Computed values

[hybrid DFT (HSE06)] hexagonal In3Pd2PtY3 in P-62m, (10-10) face, slab thickness = 19.7 Å: work function = 3.36 eV
[BEEF-vdW] tetragonal AlNi3Te4 in I-42m: volume = 25.6 Å³ per atom
[DFT-PBEsol] tetragonal MgRh5Ta4 in P4/mmm, (101) face, slab thickness = 11.4 Å: work function = 4.17 eV
[rVV10+SOC] tetragonal FePt2Zn in P4/mmm, (110) face, slab thickness = 5.9 Å: calculated band gap = 0.00 eV
[DFT (r2SCAN)] monoclinic CHf6Ni2O in C2/m: mean distance from C to its 6 nearest neighbours = 2.274 Å, mean distance from O to its 6 nearest neighbours = 2.293 Å
[MS0] hexagonal Ga2S3, B incorporated on the Ga sublattice (site 2 of 2), 1 in every 12 substituted (remark: doubtful: it includes the strain energy of another functional's geometry): substitution energy = 1.12 eV
[DFT (LDA)] trigonal Al2N2Ti3V in P3m1, (11-20) face, slab thickness = 7.3 Å (remark: doubtful: it includes the strain energy of another functional's geometry): surface energy = 2.63 J/m²
[DFT (r2SCAN)] trigonal CuPd2Y3 in P-3m1, Fe incorporated on the Pd sublattice (site 3 of 3), 1 in every 12 substituted: lattice constant a = 4.932 Å, lattice constant c = 12.10 Å, mean distance from the doped site to its 8 nearest neighbours = 3.026 Å, change in volume per atom = -0.034 %
[HSEsol] monoclinic Mo3Nb2Se10 in Cm, freestanding sheet, 1L: calculated smallest direct gap = 0.534 eV
[mBEEF] monoclinic Mo3S2Te6W in Pm, Nb incorporated on the Mo sublattice (site 3 of 3), 1 in every 6 substituted (remark: doubtful: it includes the strain energy of another functional's geometry): substitution energy = -0.87 eV
[hybrid DFT (HSE06)] AuCu2Sn4, (0001) thin film, thickness t ≈ 9 Å (ordered-cell indices), In substitution at the outermost Sn sites: density of states within about 0.2 eV of the Fermi level = 0.471 states/eV per atom
[DFT (LDA)] monoclinic AlNbO4 in C2/m, (110) surface, 3.6 Å film: electron affinity = 3.88 eV
[hybrid DFT (HSE06)] monoclinic AuBr3K in C2/m, (100) face, slab thickness = 5.4 Å: calculated smallest direct gap = 1.260 eV
[MACE-MPA-0+D3(BJ) (machine-learned potential)] trigonal GaO3Si in P-31m, (10-11) face, slab thickness = 10.1 Å: surface energy = 1.22 J/m²
[GW (G0W0 from r2SCAN)] delafossite CuInO2, Ir incorporated on the In sublattice, 1 in every 7 substituted: calculated widest gap near the Fermi level = 1.566 eV, calculated gap between filled and empty levels = 1.566 eV
[SCAN+rVV10] In4AsSb3 in P-1, neutral Sb-on-As antisite, 32-atom cell, from the pure elements (remark: doubtful: it includes the strain energy of another functional's geometry): defect formation energy = 0.12 eV